With DFT-r2SCAN, we obtain for Zr6N5(201) surface [C2/m] a surface energy σ of 2.00 J/m2. Calculations on Cs2I4O11 [P21] with DFT-HSE06 yield a theoretical minimum direct band gap of 4.64 eV, a theoretical band gap with SOC of 4.51 eV, a ρ_calc of 4.58 g/cm^3 and an energy relative to competing phases of -25 meV per atom. With DFT-HSE06, we obtain for BiNa3Se3 [P2_13] (carriers: electrons) a smallest HSE06 direct gap between the first and second conduction bands near the band edge of 0.09 eV and a HSE06 minimum same-k energy spacing from the lowest conduction band to the next near the conduction band minimum (up to 5 eV) of 0.09 eV. Calculations on SnBeCu2Se4 [I-4] (temperature: 300) with Boltzmann equation in r²SCAN yield a directionally averaged lattice contribution to the thermal conductivity at room temperature (DFT, r2SCAN) of 6.4 W/m-K, a worst-direction phonon thermal conductivity kph at room temperature (Boltzmann transport, r2SCAN) of 6.37 W/m-K, a κph anisotropy ratio (max/min, 300 K, r2SCAN-BTE) of 1.01, a mean phonon Γ/ω at room temperature (r2SCAN BTE) of 1.85 % and a coherence fraction κC/(κP + κC) at room temperature from r2SCAN BTE calculations of 1.58 %. With r²SCAN+rVV10, we obtain for BiRhTe [P213] (temperature: 300) a highest principal lattice thermal conductivity (LTC) at room temperature from an r2SCAN phonon BTE calculation of 10.98 W/m-K, an average lattice thermal conductivity κL at room temperature without isotope scattering (Boltzmann transport equation, r2SCAN) of 11.13 W/m-K, a 4-phonon to total scattering rate ratio for heat-carrying modes (phonon BTE, r2SCAN, 300 K) of 3.4 %, a Λ at κ_cum/κL = 0.5 (r2SCAN phonon BTE, 300 K) of 135.8 nm, a BTE-calculated LTC along the a axis at room temperature using r2SCAN of 10.98 W/m-K and a b-axis lattice thermal conductivity at room temperature from the Boltzmann transport equation with r2SCAN of 10.98 W/m-K. With DFT-PBEsol, we obtain for the (221) surface of Nb6InSb [Pm-3] a workfunction of 3.93 eV. With r²SCAN+D4, we obtain for Al4O3(AsO4)2 [R32] a theoretical band gap of 3.32 eV. Calculations on Ir4Si3As [Pm] with r²SCAN, from the Fermi surface yield an average plasma frequency ωp of 3.82 eV. With DFT-HSE06, we obtain for Ta2ZrHfO9 [Pm] an average volume per atom of 14.0 A^3/atom. With DFT-r2SCAN, we obtain for BeAs [I-4m2] a total magnetic moment per atom of 0.00 μ_B/atom. With DFT-PBEsol, we obtain for TiVO4 [Cmmm] a formation enthalpy of -2.74 eV atom⁻¹. Calculations on ScC [Pmmn] with DFT-r2SCAN yield a phonon-limited resistivity at room temperature along the most conductive direction (r2SCAN) of 51.16 micro-ohm cm, a resistivity anisotropy ρ_max/ρ_min (r2SCAN) of 4.21, an electrical resistivity due to phonon scattering at 77 K, calculated with Ziman's formula and the r2SCAN functional of 5.26 micro-ohm cm, a temperature coefficient of the phonon-limited resistivity at room temperature in r2SCAN of 0.457 % per K, a Drude relaxation time at room temperature (r2SCAN) of 8.5 fs and a r2SCAN plasma frequency of 2.66 eV.